NiCo3Si8 (Cmmm, orthorhombic) | LDA | near-Fermi-level density of states (DOS, window half-width ≈ 0.4 eV) 0.264 states/eV per atom
NbTi6N7 (R-3m, rhombohedral) | PBE | near-Fermi-level density of states (DOS, window half-width ≈ 0.4 eV) 0.434 states/eV per atom